Task: estimate the DFT-LDA result for Ta$_2$ZrC$_3$ (space group P$\bar{3}$m1).
Answer: density of states within about 0.4 eV of the Fermi level 0.291 states/eV per atom

Task: estimate the rev-vdW-DF2 result for $\mathrm{Sb_{Te}}$ (site 1 of 5) in ScGe$_2$InTe$_5$ (space group P3m1) (20% Sb substitution) (remark: doubtful: the average over energy may be far from the value at the Fermi level itself, and can even change the other way).
Answer: density of states within about 0.4 eV of the Fermi level 0.393 states/eV per atom